| Formula | Space group | Case | Functional | Remark | Result |
|---|---|---|---|---|---|
| C | Fd-3m | Fe on C's site, with the pure elements as reservoirs | HSE | a hybrid suits this metal reservoir poorly; not checked against measurements | defect formation energy at mid-gap 6.73 eV; lowest-formation-energy charge state at midgap 0.00 e; charge-state +1 formation energy (EF at the VB maximum) 6.33 eV; charge-state 0 formation energy (EF at the VB maximum) 6.73 eV; charge-state -1 formation energy (EF at the VB maximum) 10.72 eV |
| InGaZnO4 in the amorphous phase | - | In atom (bonded to 6 O at 2.13 to 2.21 Å), pristine, quenched model 6 | HSE06 on r2SCAN geometries | such values missed their lab check, which had only other elements; a learned potential made the glass | indium-115 quadrupolar coupling C_Q 94 MHz |
| model SiOCH: methylated a-SiO2, 2.8 Si-CH3 nm⁻², 1.4 OH nm⁻² | - | reaction O-H* + Ru(tmm)(CO)3 → O-Ru(CO)3(tmm·H)* (Ru(tmm)(CO)3 = tricarbonyl(trimethylenemethane)ruthenium) at a full inhibitor layer of (dimethylamino)trimethylsilane (bound by SiMe3(NMe2) + H* → SiC3H9* + C2H7N; 0.7 per nm²), 1.45 nm² periodic slab, gas held at 10 Pa | transition-state theory on rev-vdW-DF2//r2SCAN+rVV10 | not checked against measurements; one patch of a glass that a learned potential made; the product can fall back, so it assumes a further step that takes 1 s; the slab may have a lower form; with estimated vibrations | log10 of the net turnover frequency in s⁻¹ at 150 °C, neglecting competing reactions -20.6; log10 of the net turnover frequency in s⁻¹ at 250 °C, neglecting competing reactions -19.3; log10 of the net turnover frequency in s⁻¹ at 350 °C, neglecting competing reactions -18.4 |
| Al7 Ga1 N8 | No. 8 | C substitutional on Ga, alloy with ordered site occupancies | r2SCAN with HSE06 band edges | a charge may not be stable; this method missed its lab check on levels | zero-phonon transition energy for hole capture by the q = 0 defect 3.79 eV; reorganisation energy λ for hole capture by a centre of charge 0 1.37 eV; mean phonon energy of the q → q + 1 hole-capture transition with q = 0 72 meV; Huang–Rhys factor (lower bound) for hole capture in the 0 charge state 19.2; classical NMP hole-capture barrier (initial charge state 0) 1.06 eV; emission FWHM at 300 K for hole capture in charge state 0 0.79 eV |
| simulation model 2 of a non-crystalline SiO2 layer over non-crystalline InGaZnO4 | - | model's 2 O atoms bonded to two Si and one In in the amorphous SiO2 in a stack | PBEsol on HSE06 geometries | atoms' shifts narrowly missed their lab check; one small model of the interface; includes this model's interface dipole | mean initial-state O 1s BE shift vs. the mean line inside the a-InGaZnO4 0.96 eV; initial-state O 1s XPS shift (minimum, referenced to the average peak position inside the amorphous InGaZnO4 film) 0.54 eV; max. initial-state O 1s BE shift (vs. mean BE inside the a-InGaZnO4) 1.39 eV |
| 3C-SiC | - | carbon–silicon divacancy (V(C)–V(Si)), 3C polytype, charge 0, spin 1, about C3v symmetry, nucleus: Si with 4 C at 1.88 to 1.89 Å, 4.72 Å from the atom with the most spin, mean of 3 alike | HSE | the isotropic part lacks core polarization | A_iso(²⁹Si) 0.86 MHz; b(²⁹Si) (A∥ = a + 2b) -0.08 MHz |
| gas-phase dissociative electron attachment e⁻ + (CH2SiCl2)2 → C2H3Cl4Si2⁻ (SMILES Cl[Si]1(Cl)[CH][Si](Cl)(Cl)C1) + H | - | parent molecule: 1,1,3,3-tetrachloro-1,3-disilacyclobutane | CCSD(T)//ωB97X-D3(BJ) | not checked against measurements | thermochemical threshold Eth(0 K) 0.92 eV |
| fluorinated α-Al2O3(0001), θ(F) = 15.3 nm⁻² | - | ligand transfer F* + GeCl4 → Cl* + GeFCl3, which hands Cl to a top Al atom (originally bonded to 3 O and 3 F), lateral cell area of 1.37 nm² | rev-vdW-DF2//r2SCAN+rVV10 | not checked against measurements; a surface atom is also pulled from its site | E(adsorbed products) − E(separated reactants) 2.04 eV |
| amorphous oxide of In and Ga in the atomic ratio 3:1 | - | In atom (bonded to 5 O; 3.78 Å from the defect) at interstitial H (charge +1; as a hydroxyl; nearest metals Ga at 2.4 Å, In at 2.5 Å, Ga at 2.5 Å, In at 2.5 Å and In at 2.6 Å) | r²SCAN | such values missed their lab check, which had only other elements; a learned potential made the glass; the structure isn't a minimum in HSE06 | indium-115 quadrupolar coupling C_Q 186 MHz; EFG asymmetry parameter η 0.76 |
| Ru segregant at the Σ11 (332)[1-10] STGB in fcc Cu | - | optimal segregation site, A = 1.20 nm² per solute atom | r²SCAN | - | distance between the ruthenium solute and its closest copper neighbor 2.53 Å; q_Bader of the Ru solute -0.20 e; magnetic moment of the Ru solute (Hirshfeld) 0.00 μ_B; Voronoi cell volume of the Ru solute 13.2 Å³ |
| clean Mo(110) surface | - | reaction [C6H5N]H* + MoO2Br2 → [C6H5N]MoO2Br* + HBr at a full inhibitor layer of aniline (bound by aniline → C6H6N* + ½ H2; 2.6 per nm²), lateral cell area: 1.54 nm² | r2SCAN+rVV10 | not checked against measurements | transition-state energy relative to the separated reactants 0.49 eV; energy barrier with respect to the adsorbed state 1.90 eV; final-state energy with products adsorbed, relative to reactants at infinite separation -0.39 eV; reaction energy between isolated reactants and isolated products 0.03 eV |
| (103)[010] symmetric tilt grain boundary in θ-CuAl2 | - | - | r²SCAN | - | radius of the largest interstitial hole, to the nearest nucleus 2.05 Å |
| amorphous oxide with a metal composition of In:Ga:Zn = 1:2:1 | - | O atom (bonded to 3 Ga; to 2 Ga and 1 Zn without the defect; 3.73 Å from the defect) at an O vacancy holding one H (charge +1; as H on metal; the missing O was bonded to 3 Ga; nearest metals Ga at 1.9 Å, Ga at 2.3 Å, Ga at 2.3 Å, Zn at 2.5 Å and Ga at 3.4 Å) | HSE06 on r2SCAN geometries | such values missed their lab check; a learned potential made the glass; the sign means little, as η is near 1 | oxygen-17 quadrupolar coupling C_Q 3.70 MHz |
| amorphous Si36N22C28H54 (SiCN:H, [H] = 39 at.%) | - | reaction Si-CH3 + H2 → Si-H + CH4 of one molecule with one Si-CH3 bond, typical-bond average, N = 3 | PBE0-D3(BJ) on r2SCAN+rVV10 geometries | the same calculation in r2SCAN+rVV10 missed its lab check on reaction energies; the glass is a bond-switching model | reaction energy E_rxn (w.r.t. the isolated molecule and bare glass, by-product outgassed, negative if downhill) -0.21 eV |
| gas-phase dissociative ionization e⁻ + Re(O)Me → ReMe + O⁺ + 2 e⁻ | - | - | CCSD(T)//ωB97X-D3(BJ) | not checked against measurements; some of this molecule's thresholds have a large triples correction; includes a large, rough spin-orbit shift | thermochemical threshold Eth(0 K) 19.94 eV |
| *Ti(C2H5)F3 → *Ti(C2H4)F3 + *H on Al3Ti(110) (Al-terminated) | - | - | harmonic transition-state theory on RPBE//rev-vdW-DF2 | the barrier may be too low, as DFT didn't follow the whole path | 200 °C forward rate constant, log10(k/s⁻¹) 6.8; 300 °C forward rate constant, log10(k/s⁻¹) 7.9; 400 °C forward rate constant, log10(k/s⁻¹) 8.7; log10 of the site-normalized backward rate constant in s⁻¹ at unit coverages, 300 °C 12.6 |
| Si3Ge (space group P-4m2) with substitutional P occupying 1.56% of the Ge sublattice (1.9×10²⁰ atoms/cm³) | - | periodically doped ordered alloy, neutral impurities, r2SCAN cell parameters from before doping, excluding SOC | LAK on r2SCAN geometries | the same calculation in HSE06 missed its lab check | calculated Eg(charged) − Eg(neutral) for the undoped host with as many extra electrons in jellium 0.002 eV |
| c-[C(C(CH2)2)CCHC(CH3)CHCH]* → c-[C(C(CH)(CH2))CCHC(CH3)CHCH]* + H* on Ru(10-15) | - | - | rev-vdW-DF2 | - | C-H bond length in the transition state (breaking bond) 1.62 Å; modulus of the imaginary harmonic frequency of the transition structure on a rigid slab 929 1/cm; net QTAIM charge on the adsorbate in the transition state -1.15 e; ZPE correction to Ea,fwd -0.12 eV |
| gas-phase dissociative electron attachment e⁻ + AlH2(OSiMe3) → AlH2⁻ + OSiMe3 | - | - | r2SCAN-D4//ωB97X-D3(BJ) | not checked against measurements | thermochemical threshold Eth(0 K) 4.58 eV |
| amorphous In-Ga oxide (In:Ga = 1:1) | - | Ga atom (bonded to 4 O at 1.83 to 1.88 Å) (the lower in coupling of 2 such), defect-free, quenched sample 4 | r2SCAN with semicore states | such values missed their lab check; a learned potential made the glass | C_Q (e²qQ/h) of ⁷¹Ga -13.3 MHz |
| amorphous Ga-Zn oxide (Ga:Zn = 1:1) | - | Ga atom (neighbours O at 1.81, 1.83, 1.86 and 1.98 Å; nearest metal Zn at 2.98 Å; 2.7 Å from the defect) at interstitial H (charge +1; as a hydroxyl; nearest metals Zn at 2.4 Å, Zn at 2.4 Å, Zn at 2.5 Å, Ga at 2.6 Å and Ga at 2.7 Å) | HSE06 ΔSCF on r2SCAN geometries | not checked against measurements; a learned potential made the glass; includes a lasting rearrangement of the glass; without the cell's charged background, about 0.2 eV higher per unit of positive charge | ΔEB(Ga 2p) with respect to the pristine-film Ga average 0.15 eV |
| HfO2(-111) (monoclinic, clean surface) | - | one impact of a neutral 5 eV F atom, incident along the normal, aimed at a point 0.1 Å from the highest Hf atom, on a line that passes 1.69 Å from O at the top and 0.10 Å from Hf 0.9 Å below the top, slab at 0 K, at the moment of the greatest force on the projectile | r2SCAN+rVV10 on r2SCAN geometries | not checked against measurements; one trajectory, not a mean | relative potential energy (reference: substrate at rest, projectile far from the surface) 3.95 eV |
| wurtzite AlN | P63mc | Al on N's site, charge +3, spin 1/2, about C1 symmetry, nucleus: Al with 3 N at 1.83 to 1.87 Å and 1 Al at 2.54 Å, 2.54 Å from the atom with the most spin | r2SCAN on HSE06 geometries | this charge is never the stable one; the isotropic part lacks core polarization | a_iso(²⁷Al) 105 MHz; axial hyperfine coupling constant b of ²⁷Al with A∥ = a + 2b 11.7 MHz |
| an N vacancy near the interface of Al2O3 on Al0.25Ga0.75N(0001) | - | 1.5 Å into the Al0.25Ga0.75N from interface 1, the Ga face, (0001), of Al0.25Ga0.75N against Al2O3, at a site bonded to 1 Al + 3 Ga | HISS | one site in one model; the defect moves or rebonds away from this site; not converged with the cell's size; the same calculation in HSE06 missed its lab check | trap energy ET − EV for the +3/+1 transition, with respect to the Al0.25Ga0.75N valence band 2.09 eV |